DFT results

At the r2SCAN level, Sr2Pd3CuSb4 (space group P-4m2, no. 115) shows a DOS within ~0.4 eV of E_F of 0.379 states/eV per atom. According to WC, the (11-20) GaSiO3 surface (space group P-31m, no. 162) (thickness t = 4.7 Å) (remark: doubtful: the cells may differ in a second way, such as a distortion that only some of them made, so their differences needn't come from the stated change) has an electron affinity (EA) of 3.64 eV. At the HSE06 level, a neutral Si vacancy (6-fold site) in Sc2Cu2Si3 (space group P21/m) (28-atom cell, from the pure elements) (remark: doubtful: it includes the strain energy of another functional's geometry) shows an E_form of 2.33 eV. According to PET-OMAD-S+D3(BJ) (machine-learned potential), a nanosheet of Sb2Se3 (space group P21/c, no. 14) (thickness 1 layer) (remark: doubtful: it relaxed to a cell whose proportions differ from the given one's by over 8%) has a cleaving energy of 0.82 J/m^2. At the r2SCAN level, Sb at the Si position (next to 5 Si, 4 Ta and 1 W) in TaWSi4 (space group C2/m, no. 12) (1 out of 24) shows a DOS within ~0.4 eV of E_F of 0.228 states/eV per atom. According to r2SCAN, the (010) Rb2PdPtO4 surface (space group Amm2, no. 38) (thickness t = 7.3 Å) has a mean distance to the closest neighbouring atom of 2.156 Å, a vertical distance between the film's topmost and bottommost nuclei of 4.644 Å and a shortest interatomic contact of 1.949 Å. According to PET-OMat-S (machine-learned potential), As at the Ge position (site 1 of 2) in GeSi3 (space group P-4m2, no. 115) (1 out of 12) has an energy of substitution of 0.24 eV. At the LDA level, the (101) surface of Ga2Sn2Bi (space group I4/mmm) (7.5 Å film) (remark: doubtful) shows a DOS within ~0.2 eV of E_F of 0.445 states/eV per atom. At the optB86b-vdW level, a neutral Se self-interstitial in K2PbZrSe4 (space group P2/m, no. 10) (vs. pure elements, 32 atoms/cell) (remark: doubtful: it includes the strain energy of another functional's geometry) shows an E_form of 1.09 eV. At the optB88-vdW level, a neutral Hf vacancy (site 3 of 3) in Hf6VC7 (space group C2/m) (42-atom cell, from the pure elements) (remark: doubtful: it includes the strain energy of another functional's geometry) shows an E_form of 8.46 eV. According to TM, a neutral Nb vacancy in HfNbAu (space group P4/nmm, no. 129) (calculated in a cell of 24 atoms) has a DOS within ~0.4 eV of E_F of 0.758 states/eV per atom. At the PBEsol level, BaCaFeN2 (space group C2/m, no. 12) (remark: not the ground state) shows a minimum optical phonon frequency ω_min at the Γ point (imaginary modes negative) of 75.14 cm^-1. According to LDA, the (001) YCo4Sn2Ge4 surface (space group I-42m, no. 121) (thickness t = 12.5 Å) has a workfunction of 4.98 eV. At the r2SCAN level, the (100) Mg2IrZn2 surface (space group C2/c, no. 15) (thickness t = 9.1 Å) shows a mean distance to the closest neighbouring atom of 2.628 Å, a vertical distance between the film's topmost and bottommost nuclei of 7.789 Å and a shortest interatomic contact of 2.601 Å. According to HSE06, Mo substituting for Nb in NbGaF6 (space group P312) (1 in 6) has a calculated occupied-unoccupied gap of 1.257 eV, a net spin magnetic moment per cell of 1 μ_B and a maximum spin magnetic moment on a single atom of 0.869 μ_B. At the PBEsol level, SrCaMg2Zn2Ge4 (space group C222, no. 21) shows a cell volume per atom of 20.8 Å³/atom.